Crystal  Space group  Case  Functional  Remark  Result  experiment
In2GaTe2Se  Immm  -3% uniaxial strain along [010]  DFT-PBEsol  -  density of electronic states g(E) within roughly 0.2 eV on either side of the Fermi level 0.411 states/eV per atom; E(ε) − E(0) 7.671 meV per atom; uniaxial stress (tension positive) -3.142 GPa  -
SnPbSi14 (tin lead silicide)  P-42m  -  TPSS  -  calculated energy band gap 0.00 eV  -
HfWTi2O8 (hafnium tungsten titanium oxide)  Cmmm  -  DFT-PBEsol  doubtful  softest optical mode frequency at q = 0 (negative if unstable) 92.45 cm⁻¹  -
Ta2O5 (ditantalum pentoxide)  C2/m  -  DFT-r2SCAN  -  unit cell dimension a 8.441 Å; lattice parameter b 6.801 Å; c 5.554 Å; density 5.990 g/cm³; mean NN distance 1.873 Å; cell angle beta (conventional cell) 129.8 deg  Ta2O5 (phase not stated): density 8.2 g/cm³ (given as specific gravity)
dhcp aluminium  P6_3/mmc  initialized in the P63/mmc phase  DFT-PBE  -  density of electronic states g(E) within roughly 0.2 eV on either side of the Fermi level 0.404 states/eV per atom; average electron speed at the Fermi level 13.04 10⁵ m/s; GH 31.19 GPa; E_VRH 82.43 GPa; C11 126.5 GPa; C12 55.14 GPa  Al (Fm-3m): shear modulus 26.1 GPa (293 K), Young's modulus 70 GPa (thin rod)
ordered Si0.5Ge0.5  P6_3mc  shear strain of +1.5% between the [11-20] and [1-100] directions  PBE0@PBE  -  calculated min. direct gap 1.455 eV  -
LuTlAsCl  -  sheet  DFT-PBEsol  -  average in-plane Young's modulus of the sheet 51.90 N/m  -
SnGeSeTe  P4/mmm  -  DFT-PBEsol  -  heat of formation -0.17 eV atom⁻¹  -
SrAg2Sn2  I4/mmm  -  DFT-r2SCAN  -  density of electronic states g(E) within roughly 0.2 eV on either side of the Fermi level 0.295 states/eV per atom  -
MgCaZnO3 (magnesium calcium zinc oxide)  P3m1  -  DFT-PBE  doubtful: it includes the strain energy of another functional's geometry  heat of formation -2.21 eV atom⁻¹  -
rhombohedral Al4C3  R-3m  +1.5% biaxial strain in the (0001) plane  DFT-PBEsol  -  mh* (harmonic average over directions) 0.717 m₀; E(ε) − E(0) 6.680 meV per atom; avg. in-plane stress (+ = tension) 6.064 GPa  -
GeSi2P4  P2_1/m  biaxial ε∥ = +2.4%, (100) plane  DFT-PBEsol  -  maximum distance from P to its first-shell neighbors 2.376 Å; out-of-plane strain ε⊥ for the (100) orientation -2.396 %  -
MoO3  -  sheet, -0.75% biaxial strain in its plane  DFT-HSE06  -  ionization energy 9.50 eV  -
InBP2  P-4m2  -  DFT-r2SCAN  -  calculated energy band gap 0.48 eV  -
Sn2Mo2SSe7  P3m1  +0.8% biaxial strain in the (11-20) plane  DFT (LDA)  -  density of electronic states g(E) within roughly 0.4 eV on either side of the Fermi level 0.387 states/eV per atom  -
ordered InP0.5As0.5  P-4m2  biaxial ε∥ = -1%, (110) plane  DFT-PBE  without LO-TO splitting  highest-frequency Γ mode without LO–TO splitting 284 cm⁻¹  -